Calculated properties

When an interfacial C_Ge or C_Si defect in the Ge/Si(111) heterostructure (sheet concentration of 1.95×10¹⁴ atoms/cm²) is calculated with DFT-r2SCAN, the total energy with the impurity replacing Si in the interior of Si minus that with it at the main interface site is 0.03 eV, the relative energy ΔE (Si site, Si atomic layer 6, main interface site = 0) is 0.02 eV, the E(Si site, 3rd atomic layer of Si) − E(main interface site) is 0.02 eV, the energy at the substitutional site in the second Si atomic layer relative to the main interface site is 0.00 eV, the total energy with the impurity replacing Si in the first atomic layer of Si minus that with it at the main interface site is 0.24 eV and the total energy with the impurity replacing Ge in the first atomic layer of Ge minus that with it at the main interface site is 0.00 eV. We ran DFT-r2SCAN on PtSi(001)/Si(001) interface with interstitial H (sheet concentration of 0.84×10¹⁴ atoms/cm²) (remark: another sort of site lies lower; an idealized interface; this method failed its lab check) and found that its ΔE (interstitial in Si bulk minus main interface site) is 1.54 eV, its ΔE (interface interstitial minus main interface site) is 0.00 eV, its ΔE (main interface site → interstitial site in bulk PtSi) is 1.44 eV, its substitutional impurity energy on the platinum site in the bulk region of PtSi, referenced to the principal interface site is 0.71 eV and its substitutional impurity energy on the silicon site in the bulk region of PtSi, referenced to the principal interface site is 0.67 eV. We ran DFT-r2SCAN on H as an interstitial at the interface of Ti5Si3(10-11) on Si(001) (1.69×10¹⁴ per cm²) (remark: the contact is strongly strained; an idealized interface; this method failed its lab check) and found that its ΔE (interstitial in Si bulk minus main interface site) is 2.37 eV, its ΔE (interface interstitial minus main interface site) is 0.00 eV and its ΔE (main interface site → interstitial site in bulk Ti5Si3) is 0.04 eV. We ran DFT-r2SCAN on (010)-oriented TiSi contact on (110)-oriented silicon, with germanium substituted for silicon at the interface (sheet concentration of 1.59×10¹⁴ atoms/cm²) (remark: the contact is strongly strained; an idealized interface; this method failed its lab check) and found that its total energy with the impurity replacing Si in the interior of Si minus that with it at the main interface site is 0.09 eV, its energy change on moving the impurity from the main interface site to a lattice site in the fifth silicon atomic layer is 0.09 eV, its E(Si site, 3rd atomic layer of Si) − E(main interface site) is 0.07 eV, its energy at the substitutional site in the second Si atomic layer relative to the main interface site is 0.07 eV, its total energy with the impurity replacing Si in the first atomic layer of Si minus that with it at the main interface site is 0.00 eV and its substitutional impurity energy on the silicon site in the bulk region of TiSi, referenced to the principal interface site is 0.49 eV. When P substituting for Ge or Si at the interface of Ge grown on Si0.25Ge0.75(001) (sheet concentration of 1.59×10¹⁴ atoms/cm²) is calculated with DFT-HSE06 (remark: the alloy is an ordered stand-in), the substitutional impurity energy on the germanium site in the bulk region of Si0.25Ge0.75, referenced to the principal interface site is 0.01 eV, the E(Ge site, Si0.25Ge0.75 atomic layer 3) − E(main interface site) is 0.00 eV, the site energy when replacing germanium in the second atomic layer of Si0.25Ge0.75, with the main interface site taken as zero is 0.01 eV and the total energy with the impurity replacing Ge in the interior of Ge minus that with it at the main interface site is 0.08 eV. When B in place of Ga or In at the interface of In0.5Ga0.5As on InP(001) (1.43×10¹⁴ per cm²) is calculated with DFT-HSE06, the substitutional impurity energy on the indium site in the bulk region of InP, referenced to the principal interface site is 0.11 eV, the E(In site, InP atomic layer 3) − E(main interface site) is 0.00 eV, the relative energy when substituting for In in the first InP atomic layer (main interface site = 0) is 0.00 eV and the substitutional impurity energy on the gallium site in the bulk region of In0.5Ga0.5As, referenced to the principal interface site is 0.13 eV. We ran DFT-HSE06 on H as an interstitial at the interface of In0.25Ga0.75As on GaAs(001) (1.56×10¹⁴ per cm²) and found that its ΔE (main interface site → interstitial site in bulk GaAs) is 0.10 eV, its ΔE (interface interstitial minus main interface site) is 0.00 eV and its ΔE (main interface site → interstitial site in bulk In0.25Ga0.75As) is -0.06 eV. When Zr in place of Ti at the interface of TiSi(101) on Si(001) (1.69×10¹⁴ per cm²) is calculated with DFT-r2SCAN (remark: an idealized interface; this method failed its lab check), the ΔE (interstitial in Si bulk minus main interface site) is 3.73 eV, the relative energy when substituting for Ti in the first TiSi atomic layer (main interface site = 0) is 0.08 eV, the site energy when replacing titanium in the second atomic layer of TiSi, with the main interface site taken as zero is 0.27 eV, the E(Ti site, TiSi atomic layer 3) − E(main interface site) is 0.00 eV and the substitutional impurity energy on the titanium site in the bulk region of TiSi, referenced to the principal interface site is 0.04 eV. We ran DFT-r2SCAN on N substituting for Ge or Si at the PtSi(110)/Si0.5Ge0.5(111) interface (sheet concentration of 1.25×10¹⁴ atoms/cm²) (remark: another sort of site lies lower; an idealized interface; this method failed its lab check) and found that its site energy when replacing silicon in the second atomic layer of PtSi, with the main interface site taken as zero is 0.36 eV, its ΔE (interface interstitial minus main interface site) is -0.97 eV, its substitutional impurity energy on the platinum site in the bulk region of PtSi, referenced to the principal interface site is 0.52 eV and its substitutional impurity energy on the silicon site in the bulk region of PtSi, referenced to the principal interface site is 3.68 eV. We ran DFT-r2SCAN on substitutional Pt on the Ti site at the C49-TiSi2(021)/Si(110) interface (sheet concentration of 1.19×10¹⁴ atoms/cm²) (remark: another sort of site lies lower; a nearly equal site gives another shift; the contact is strongly strained; an idealized interface; this method failed its lab check) and found that its total energy with the impurity replacing Si in the interior of Si minus that with it at the main interface site is 1.32 eV, its total energy with the impurity replacing Si in the first atomic layer of Si minus that with it at the main interface site is -0.50 eV, its ΔE (interface interstitial minus main interface site) is -0.47 eV, its energy relative to the main interface site for substitution of Ti in the 3rd atomic layer of C49-TiSi2 is 0.00 eV, its E_bulk − E_interface for a substitutional dopant on the Ti site of C49-TiSi2, with E_interface taken at the main interface site is 1.84 eV and its E_bulk − E_interface for a substitutional dopant on the Si site of C49-TiSi2, with E_interface taken at the main interface site is 0.11 eV. We ran DFT-HSE06 on Zr in place of Ga at the interface of Pt(110) on β-Ga2O3(100) (1.89×10¹⁴ per cm²) (remark: a lone dopant may differ; an idealized interface; the same calculation in r2SCAN failed its lab check on Si and Ge) and found that its relative energy of a dopant substituting for Ga in bulk beta-Ga2O3 (main interface site = 0) is 1.75 eV, its layer-resolved substitution energy for Ga in atomic layer 4 of β-phase Ga2O3, with the main interface site as energy zero is 1.23 eV and its relative energy of the impurity substituting for Ga in the first β-Ga2O3 atomic layer, referenced to the main interface site is 0.00 eV. We ran DFT-HSE06 on Pt in place of Ni at the interface of NiGe(101) on Ge(111) (1.79×10¹⁴ per cm²) (remark: an idealized interface; the same calculation in r2SCAN failed its lab check) and found that its site energy when replacing nickel in the second atomic layer of NiGe, with the main interface site taken as zero is 0.00 eV and its substitutional impurity energy on the nickel site in the bulk region of NiGe, referenced to the principal interface site is 0.28 eV. When indium substituted for germanium or silicon at the interface of Si0.75Ge0.25 grown on Si(001) (sheet concentration of 1.69×10¹⁴ atoms/cm²) is calculated with DFT-r2SCAN (remark: the alloy is an ordered stand-in), the site energy when replacing germanium in the second atomic layer of Si0.75Ge0.25, with the main interface site taken as zero is 0.05 eV, the site energy when replacing silicon in the second atomic layer of Si0.75Ge0.25, with the main interface site taken as zero is 0.00 eV and the substitutional impurity energy on the silicon site in the bulk region of Si0.75Ge0.25, referenced to the principal interface site is -0.05 eV. When substitutional P on the Ge/Si site at the C49-TiSi2(010)/Si0.5Ge0.5(001) interface (sheet concentration of 1.62×10¹⁴ atoms/cm²) is calculated with DFT-HSE06 (remark: an idealized interface; the same calculation in r2SCAN failed its lab check), the substitutional impurity energy on the germanium site in the bulk region of Si0.5Ge0.5, referenced to the principal interface site is 1.81 eV, the E(Si site, Si0.5Ge0.5 atomic layer 3) − E(main interface site) is 1.20 eV, the relative energy of the impurity substituting for Si in the first C49-TiSi2 atomic layer, referenced to the main interface site is 0.00 eV and the E_bulk − E_interface for a substitutional dopant on the Si site of C49-TiSi2, with E_interface taken at the main interface site is 1.08 eV. We ran DFT-HSE06 on F interstitial at the interface between TiN(111) and 4H-SiC(0001) (sheet concentration of 3.05×10¹⁴ atoms/cm²) (remark: the contact is strongly strained; an idealized interface; the same calculation in r2SCAN failed its lab check on Si and Ge) and found that its interstitial impurity energy in bulk 4H-SiC relative to the main interface site is 1.98 eV, its ΔE (interface interstitial minus main interface site) is 0.00 eV and its ΔE (main interface site → interstitial site in bulk TiN) is 1.38 eV. When B in place of Al or Ga at the interface of AlN on GaN(0001) (2.85×10¹⁴ per cm²) is calculated with DFT-HSE06, the substitutional impurity energy on the gallium site in the bulk region of GaN, referenced to the principal interface site is 0.00 eV, the E(Ga site, GaN atomic layer 3) − E(main interface site) is 0.00 eV, the relative energy when substituting for Ga in the first GaN atomic layer (main interface site = 0) is 0.00 eV and the substitutional impurity energy on the aluminum site in the bulk region of AlN, referenced to the principal interface site is 0.12 eV. We ran DFT-HSE06 on (10-11)-oriented Ti5Si3 contact on (001)-oriented silicon, with nitrogen substituted for silicon at the interface (sheet concentration of 1.69×10¹⁴ atoms/cm²) (remark: another sort of site lies lower; the contact is strongly strained; an idealized interface; the same calculation in r2SCAN failed its lab check) and found that its total energy with the impurity replacing Si in the interior of Si minus that with it at the main interface site is 4.57 eV, its E(Si site, 3rd atomic layer of Si) − E(main interface site) is 3.07 eV, its interface Si-site substitution energy relative to the main interface site is 0.00 eV and its substitutional impurity energy on the silicon site in the bulk region of Ti5Si3, referenced to the principal interface site is 3.83 eV. We ran DFT-HSE06 on B_Si substitutional defect at the interface of beta-Si3N4 on Si(111) (sheet concentration of 1.95×10¹⁴ atoms/cm²) (remark: another sort of site lies lower; a nearly equal site gives another shift; an idealized interface; this method failed its lab check) and found that its total energy with the impurity replacing Si in the interior of Si minus that with it at the main interface site is 0.14 eV, its E(Si site, 3rd atomic layer of Si) − E(main interface site) is 0.00 eV, its energy at the substitutional site in the second Si atomic layer relative to the main interface site is 0.01 eV and its relative energy of a dopant substituting for Si in bulk beta-Si3N4 (main interface site = 0) is 1.97 eV. We ran DFT-HSE06 on Be impurity on the Ga site at the interface between HfN(111) and GaN(0001) (sheet concentration of 2.85×10¹⁴ atoms/cm²) (remark: another sort of site lies lower; a lone dopant may differ; an idealized interface; the same calculation in r2SCAN failed its lab check on Si and Ge) and found that its substitutional impurity energy on the gallium site in the bulk region of GaN, referenced to the principal interface site is 1.53 eV, its E(Ga site, GaN atomic layer 3) − E(main interface site) is 0.42 eV, its relative energy when substituting for Ga in the first GaN atomic layer (main interface site = 0) is 0.00 eV and its site energy when replacing hafnium in the second atomic layer of HfN, with the main interface site taken as zero is -0.32 eV. When In in place of Ge or Si at the interface of Ge on Si(111) (1.95×10¹⁴ per cm²) is calculated with DFT-r2SCAN, the total energy with the impurity replacing Si in the interior of Si minus that with it at the main interface site is 0.42 eV, the relative energy ΔE (Si site, Si atomic layer 6, main interface site = 0) is 0.41 eV, the E(Si site, 3rd atomic layer of Si) − E(main interface site) is 0.37 eV, the energy at the substitutional site in the second Si atomic layer relative to the main interface site is 0.33 eV, the total energy with the impurity replacing Si in the first atomic layer of Si minus that with it at the main interface site is 0.22 eV and the total energy with the impurity replacing Ge in the first atomic layer of Ge minus that with it at the main interface site is 0.08 eV. We ran DFT-HSE06 on W impurity on the Ni site at the interface between NiSi0.5Ge0.5(10-1) and Si0.5Ge0.5(111) (sheet concentration of 1.88×10¹⁴ atoms/cm²) (remark: a nearly equal site gives another shift; an idealized interface; the same calculation in r2SCAN failed its lab check) and found that its site energy when replacing nickel in the second atomic layer of NiSi0.5Ge0.5, with the main interface site taken as zero is 0.00 eV and its substitutional impurity energy on the nickel site in the bulk region of NiSi0.5Ge0.5, referenced to the principal interface site is 0.95 eV. We ran DFT-HSE06 on SiO2/Si(001):C_Si, interface site, abrupt model (sheet concentration of 1.69×10¹⁴ atoms/cm²) (remark: energies inside the oxide are probably several eV too high; an idealized interface; this method failed its lab check) and found that its total energy with the impurity replacing Si in the interior of Si minus that with it at the main interface site is 0.79 eV, its energy at the substitutional site in the second Si atomic layer relative to the main interface site is 0.00 eV and its substitutional impurity energy on the silicon site in the bulk region of SiO2, referenced to the principal interface site is 5.80 eV. When O as an interstitial at the interface of TiN(111) on Si(111) (1.95×10¹⁴ per cm²) is calculated with DFT-HSE06 (remark: another sort of site lies lower; the contact is strongly strained; a lone dopant may differ; an idealized interface; the same calculation in r2SCAN failed its lab check), the ΔE (interstitial in Si bulk minus main interface site) is 1.10 eV, the ΔE (interface interstitial minus main interface site) is 0.00 eV, the interface Si-site substitution energy relative to the main interface site is 0.01 eV and the ΔE (main interface site → interstitial site in bulk TiN) is 6.74 eV. We ran DFT-r2SCAN on aluminum substituted for germanium or silicon at the interface of Si0.5Ge0.5 grown on Si(111) (sheet concentration of 1.95×10¹⁴ atoms/cm²) (remark: the alloy is an ordered stand-in) and found that its site energy when replacing silicon in the second atomic layer of Si0.5Ge0.5, with the main interface site taken as zero is 0.00 eV, its substitutional impurity energy on the germanium site in the bulk region of Si0.5Ge0.5, referenced to the principal interface site is -0.02 eV and its substitutional impurity energy on the silicon site in the bulk region of Si0.5Ge0.5, referenced to the principal interface site is -0.05 eV.